hybrid DFT (HSE06) gives LiAl2Pt3Pd6 (space group C2/m) a DOS near E_F (about ±0.4 eV) of 0.592 states/eV per atom and a ΔE_mix vs. P4/mmm LiPtPd2 and P4/mmm AlPtPd2 of 0.713 meV/atom.
DFT (r2SCAN) gives a neutral vacant indium site in ordered LiIn0.5Al0.5Se2 (space group No. 121) (40 atoms/cell) a total spin moment m_s of the cell of 1 Bohr magnetons and a largest on-site spin moment of 0.269 Bohr magnetons.
r²SCAN+SOC gives Pt9RuMg2 (space group No. 123) a DOS near E_F (about ±0.4 eV) of 0.895 states/eV per atom.
DFT (r2SCAN) predicts that a (010)-oriented surface of CuAgLa2 (space group No. 31) (7.5 Å thick film) has a mean nearest-neighbour distance of 2.975 Å, a vertical distance between the film's topmost and bottommost nuclei of 6.253 Å and a shortest interatomic distance of 2.907 Å.